First-principles data

## O vacancy with added 2 F near the interface of SiO2 on Si0.75Ge0.25(001) strained to Si, 0.3 Å from interface 1 on the Si₀.₇₅Ge₀.₂₅ side
HISS results
remark: one site in one model; a metastable level in HSE06; includes a wider rearrangement of the stack; the same calculation in HSE06 missed its lab check
+2/+1 trap level above the Si₀.₇₅Ge₀.₂₅ valence band edge: 0.05 eV